clean monoclinic ZrO2(-111) surface, ligand transfer O* + SO2Cl2 → O-SO2Cl* + Cl*, which hands Cl to a top Zr atom (originally bonded to 6 O), A = 1.33 nm² per surface cell by r2SCAN+rVV10 => q_Bader(Zr, reacting atom) at the TS 2.66 e, q_Bader(O, reacting atom) at the TS -1.20 e, q_Bader(S, reacting atom) at the TS 2.90 e, q_Bader(Cl, reacting atom) at the TS -0.23 e
Cu (Fm-3m), free-standing 1.35 nm diameter [100] nanowire, 45 atoms per repeat by r2SCAN (remark: this method missed its lab check on elements' work functions) => workfunction ϕ 4.35 eV
Zr adatom on the mixed Si/Zr-terminated ZrSi(001) surface (CrB structure), bulk-terminated surface by PBEsol + transition-state theory with r2SCAN vibrations (remark: the same calculation in r2SCAN missed its lab check on pure metals' adatoms; its lowest form is Zr on Si's site plus Si adatom; this ideal face wouldn't be stable in equilibrium) => log10 of the surface-defect hopping diffusivity in cm²/s at 300 °C, parallel to [100] -22.5, common logarithm of the surface mass-transport product δD (cm³/s) for diffusion along [100] in stoichiometric material at 100 °C -62.1, common logarithm of the surface mass-transport product δD (cm³/s) for diffusion along [100] in stoichiometric material at 300 °C -43.3, common logarithm of the surface mass-transport product δD (cm³/s) for diffusion along [100] in stoichiometric material at 400 °C -38.1
a-Si3N4 with 4.3 NH2/nm² and 4.3 NH/nm², tricarbonyl(trimethylenemethane)ruthenium adsorbed on a full inhibitor layer of butanal (bound by butanal → C4H8O*; 0.9 per nm²), slab cell with a surface area of 1.16 nm² by ωB97M-V//r2SCAN+rVV10 (remark: not checked against measurements; one patch of a glass that a learned potential made; the slab has a lower form) => adsorption energy of the intact molecule, negative when bound -0.84 eV
the gas-phase dissociative ionization e⁻ + AlMeBr → AlBr⁺ + CH3 + 2 e⁻ by PBE0-D3(BJ)//ωB97X-D3(BJ) (remark: not checked against measurements) => thermochemical threshold at 0 K 10.52 eV
RuO(C2H5)F3(ads) → RuOF3(ads) + C2H5(ads) on Ru(0001) by rev-vdW-DF2 (remark: this method missed its lab check; further bonds break past the saddle) => transition-state energy relative to the adsorbed reactant 0.58 eV
MoCl5 on clean Mo(110), molecular adsorption, coverage 0.89 nm⁻² by rev-vdW-DF2 (remark: the same calculation in r2SCAN+rVV10 missed its lab check; at best metastable, as a reacted form is lower in r2SCAN+rVV10) => E_ads (negative for stable adsorption) -6.32 eV
amorphous HfO2 with 6.7 OH per nm², methoxo(methyl)bis(methylcyclopentadienyl)hafnium adsorbed on a full inhibitor layer of acetylacetone (enol) (bound by Hacac + OH* → C5H7O2* + H2O; 3.3 per nm²), 1.19 nm² cell by transition-state theory on ωB97M-V//r2SCAN+rVV10 (remark: not checked against measurements; one patch of a glass that a learned potential made; with estimated vibrations) => molecular desorption activation energy from the local Arrhenius slope at 250 °C 0.75 eV, log10 of the molecular desorption rate constant in s⁻¹ at 150 °C 9.8, log10 of the molecular desorption rate constant in s⁻¹ at 250 °C 11.6, log10 of the molecular desorption rate constant in s⁻¹ at 350 °C 12.7
(110) surface of NiAl with 4.3 terrace Cl per nm², etch step *NiCl + *Cl → NiCl2(g) (the Ni is an adatom, and takes Cl from the terrace), A = 0.92 nm² per surface cell by RPBE//r2SCAN+rVV10 (remark: not checked against measurements; the product is barely a minimum) => ΔE_rxn (to adsorbed products) 0.21 eV
amorphous phase of In-Ga-Zn-O with 5:1:6 cation stoichiometry, Zn atom (neighbours O at 1.87, 1.91 and 2.07 Å; nearest metal Ga at 2.79 Å; 1.74 Å from the defect) at an O vacancy (charge +1; the missing O was bonded to 1 In, 1 Ga and 1 Zn; nearest metals Zn at 1.7 Å, Ga at 1.9 Å, In at 2.7 Å, Zn at 3.3 Å and Zn at 3.3 Å) by HSE06 on r2SCAN geometries (remark: a learned potential made the glass; it may ionize in a larger cell; this form is never the stable one in HSE06) => spin-up minus spin-down s-electron count in the atomic PAW sphere 0.031 electrons, l = 1 projected spin population in the atom's PAW augmentation sphere 0.044 electrons, spin-up minus spin-down d occupation in the atom's PAW sphere 0.014 electrons
alpha-quartz SiO2 (P3221), Sn on Si's site next to a vacancy of O, net spin 1 μB at charge -1 and 0 μB at charge -2 by HISS (remark: the same atoms are lower as another defect; such values missed their lab check) => vertical photoionisation energy for electron release from charge state -2 2.36 eV, vertical emission energy for radiative hole capture at charge state -2 6.61 eV
bare amorphous Al2O3, inhibitor layer of aniline (bound by aniline → C6H6N* + H*), 1.11 nm² cell by HSE06-D3(BJ)//r2SCAN+rVV10 (remark: r2SCAN+rVV10 missed its lab check on layers' densities and losses; one patch of a glass that a learned potential made) => incremental reaction energy per molecule from 0 to 0.9 molecules per nm² -1.99 eV, incremental reaction energy per molecule from 0.9 to 1.8 molecules per nm² -1.38 eV, incremental reaction energy per molecule from 1.8 to 2.7 molecules per nm² -1.41 eV, incremental reaction energy per molecule from 2.7 to 3.6 molecules per nm² -0.91 eV
a 4-layer stack of WSe2 in AbA BcB CbC BaB stacking, sites lettered from the bottom, anions in capitals by rev-vdW-DF2 (remark: not checked against measurements) => vacuum-aligned VBM (upper-side vacuum) -5.156 eV, conduction band minimum relative to the top vacuum level -4.074 eV
Au2HfAl (#225) by RPBE + Boltzmann transport with electron-phonon scattering (remark: the same calculation in r2SCAN missed its lab check; the lattice has imaginary phonons at 295 K in one or more functionals) => phonon-limited electrical resistivity at 295 K 31.1 micro-ohm cm, carrier mean free path of the electrons at 295 K, as the ρλ product over the electron-phonon resistivity 4.44 nm
Si(110) at 1 ML H coverage (one H on every top-layer Si), aniline adsorbed, slab cell with a surface area of 1.25 nm² by r2SCAN+rVV10 => change in the cell's dipole moment on adsorption (positive if its positive end points outward) -0.10 e Å, zero-point energy (ZPE) contribution to the adsorption energy 0.02 eV, entropy change upon adsorption within the harmonic approximation, T = 250 °C, p = 1 bar -160 J/(mol K)
the (20-23)[1-210] symmetric tilt grain boundary in hcp Ti by r2SCAN + Landauer transport (remark: this method missed its lab check) => RA 1.84 fΩ m², 1 − T̄ (T̄ = mean electron transmission probability) 53.9 %, Landauer conductance per unit area 0.2931 ×10¹⁵ S/m²